Formula & Space group & System & Method & Result \\
\hline
MgNiAl4 & Cmcm & - & DFT (r2SCAN) & bulk modulus 92 GPa \\
rhombohedral MgScAlO4(11-23) surface & R3m, No. 160 & - & r2SCAN+rVV10 & surface energy 1.9 J/m² \\
tetragonal Y3Sn6N11 & P4bm, No. 100 & - & hybrid DFT (HSE06) & theoretical least direct gap 2.06 eV \\
LiGeSbSe3 & P21 & (001) surface & r2SCAN+rVV10 & semilocal ionisation energy 4.72 eV; semilocal electron affinity 4.25 eV \\